At the AM05 level, InTe in Fm-3m (+2.4% uniaxial strain along [111], other dimensions held) shows a DOS within ~0.2 eV of EF of 0.494 states/eV per atom, an average Fermi velocity of 9.394 10⁵ m/s, a strain energy Es of 3.983 meV per atom and a uniaxial normal stress (compression negative) of 1.496 GPa.

At the r²SCAN level, Pd6FeSb in P4/mmm, tetragonal (-1.5% (001) biaxial strain) shows a DOS within ~0.2 eV of EF of 0.537 states/eV per atom, a spin polarisation of the electronic states near the Fermi level of -46.81 % and a highest spin moment of any atom of 3.581 Bohr magnetons.

At the HSE06 level, ordered Zr0.5Ti0.5Pd in P4/mmm, tetragonal (-1.5% (001) biaxial strain) shows a DOS within ~0.2 eV of EF of 0.613 states/eV per atom and an average Fermi velocity of 5.165 10⁵ m/s.

According to LDA, Ti6MoFe in I4/mmm (+0.75% uniaxial strain along [001]) has a DOS within ~0.2 eV of EF of 1.417 states/eV per atom.

At the HSE06 level, Sn2Os2Pu in I4/mmm, tetragonal (remark: doubtful: it relaxed to a cell whose proportions differ from the given one's by over 8%) shows a DOS within ~0.2 eV of EF of 0.428 states/eV per atom, a spin polarisation of the electronic states near the Fermi level of 7.67 % and a highest spin moment of any atom of 5.097 Bohr magnetons.

At the r²SCAN level, Ni6VSi in P4/mmm, tetragonal (+1.6% axial strain in the [100] direction) shows a DOS within ~0.2 eV of EF of 0.717 states/eV per atom, a strain energy Es of 1.647 meV per atom and a uniaxial normal stress (compression negative) of 3.286 GPa.

At the MGGAC level, ordered Ta3Te1.5S0.5 in Amm2, orthorhombic (P = 4 GPa) (remark: doubtful) shows a DOS within ~0.2 eV of EF of 0.587 states/eV per atom.

At the optB88-vdW level, Al6Ru2W in Fmmm, orthorhombic shows a DOS within ~0.2 eV of EF of 0.724 states/eV per atom.

At the PBEsol level, TaCoSi in Cmcm shows a DOS within ~0.2 eV of EF of 0.606 states/eV per atom, a polycrystalline shear modulus in the Voigt-Reuss-Hill approximation of 145.4 GPa, a VRH Young's modulus of 365.3 GPa, a ΔE relative to Pnma of 82.38 meV per atom, a Poisson's ratio νH in the Hill approximation of 0.256 and a polycrystalline P-wave velocity of 6.235 km s⁻¹.

At the LDA level, Pt3Mg5 in Cmmm, orthorhombic shows a DOS within ~0.2 eV of EF of 0.317 states/eV per atom.

According to r2SCAN-L, PtP in R-3m, rhombohedral has a DOS within ~0.2 eV of EF of 0.525 states/eV per atom and an average Fermi velocity of 6.226 10⁵ m/s.

According to r2SCAN+rVV10, Al3Ni3RuTi in Amm2, orthorhombic (+1.6% axial strain in the [100] direction) has a DOS within ~0.2 eV of EF of 0.590 states/eV per atom.

At the LDA level, CaO2 in I4_1/amd, tetragonal (remark: doubtful) shows a DOS within ~0.2 eV of EF of 0.284 states/eV per atom.

At the PBEsol level, Co4Si5 in I4/mmm, tetragonal (same cell size and shape as Co4Ni5) shows a DOS within ~0.2 eV of EF of 0.392 states/eV per atom.

At the LAK level, Nb (-2% axial strain in the [001] direction) shows a DOS within ~0.2 eV of EF of 1.521 states/eV per atom, an average Fermi velocity of 5.483 10⁵ m/s, a strain energy Es of 3.836 meV per atom and a uniaxial normal stress (compression negative) of -2.908 GPa.

At the r2SCAN+rVV10 level, Al4CoTa2 in Cm, monoclinic shows a DOS within ~0.2 eV of EF of 0.376 states/eV per atom, a spin polarisation of the electronic states near the Fermi level of -5.46 % and a highest spin moment of any atom of 1.470 Bohr magnetons.

According to HSE06, Sn4N5 in C2/m has a DOS within ~0.2 eV of EF of 0.160 states/eV per atom.

According to r2SCAN+rVV10, Al2NiMn in P4/mmm, tetragonal has a DOS within ~0.2 eV of EF of 0.464 states/eV per atom, an average Fermi velocity of 4.512 10⁵ m/s, a spin polarisation of the electronic states near the Fermi level of 8.65 % and a highest spin moment of any atom of 3.005 Bohr magnetons.

According to HSE06, Ti3Ta5 in Im-3m, cubic has a DOS within ~0.2 eV of EF of 1.503 states/eV per atom.

According to r²SCAN, Al2Co2Ti in R3m, rhombohedral (-3% axial strain in the [0001] direction) has a DOS within ~0.2 eV of EF of 0.830 states/eV per atom, a spin polarisation of the electronic states near the Fermi level of -35.00 % and a highest spin moment of any atom of 1.013 Bohr magnetons.

According to HSE06+D3(BJ), AsS in Fm-3m, cubic (P = 4.5 GPa) has a DOS within ~0.2 eV of EF of 0.490 states/eV per atom and an average Fermi velocity of 14.10 10⁵ m/s.

According to r²SCAN, AgAu5P in P4/mmm, tetragonal has a DOS within ~0.2 eV of EF of 0.308 states/eV per atom.

At the r²SCAN level, WNbTi2C3 in Cm, monoclinic (remark: doubtful: the average over energy may be far from the value at the Fermi level itself, and can even change the other way) shows a DOS within ~0.2 eV of EF of 0.379 states/eV per atom.

According to LDA, TiWMoCo in Imm2 has a DOS within ~0.2 eV of EF of 1.234 states/eV per atom, an average Fermi velocity of 2.684 10⁵ m/s, a spin polarisation of the electronic states near the Fermi level of 2.29 % and a highest spin moment of any atom of 0.590 Bohr magnetons.

At the LDA+SOC level, Fe2Si in P-3m1, trigonal (-1.6% axial strain in the [0001] direction) shows a DOS within ~0.2 eV of EF of 0.681 states/eV per atom, a highest spin moment of any atom of 2.371 Bohr magnetons and a maximum absolute site-resolved orbital moment m_orb of 0.048 Bohr magnetons.

At the LDA level, GaAl4Zn3 in R-3m, rhombohedral shows a DOS within ~0.2 eV of EF of 0.346 states/eV per atom.

At the mBEEF level, WN in P6_3/mmc, hexagonal shows a DOS within ~0.2 eV of EF of 0.485 states/eV per atom.

At the LDA level, PbCoSc2 in P4/mmm, tetragonal (remark: doubtful) shows a DOS within ~0.2 eV of EF of 0.763 states/eV per atom and a highest spin moment of any atom of 0.000 Bohr magnetons.

At the mBEEF level, CuInSe2 in R-3m (+1.5% biaxial strain in the (0001) plane) shows a DOS within ~0.2 eV of EF of 0.459 states/eV per atom and an average Fermi velocity of 4.207 10⁵ m/s.

According to PBEsol+U, Pd4AuY in F-43m, cubic (remark: doubtful) has a DOS within ~0.2 eV of EF of 0.610 states/eV per atom.

At the LDA level, GaCdTiMg in Pmmm, orthorhombic (-1.5% (010) biaxial strain) shows a DOS within ~0.2 eV of EF of 0.465 states/eV per atom, an average Fermi velocity of 4.288 10⁵ m/s, a strain energy Es of 4.414 meV per atom and an average in-plane normal stress (+ tensile, − compressive) of -2.903 GPa.

According to r²SCAN, La4PTe3 in I4/mmm, tetragonal has a DOS within ~0.2 eV of EF of 0.538 states/eV per atom and a ΔE relative to Cmmm of 44.01 meV per atom.